DFT-r2SCAN run on In2Sr2O5 (#12), (100) surface plane, 4.8 Å thick finished: electron affinity = 2.4 eV
DFT-PBEsol run on H4CrO2Cl2 (#12), fluorine at the oxygen position, 1 out of 6 (remark: not the ground state; doubtful: the cell's symmetry or starting geometry may have kept it from a lower structure) finished: substitution energy = 2.6 eV